Simulation summary

With MEAM (force field), we obtain for FeNi [R-3m] (uniaxially strained by +1% along [11-20]) a strain energy of 0.710 meV atom⁻¹ and a uniaxial tensile stress (negative in compression) of 1.929 GPa.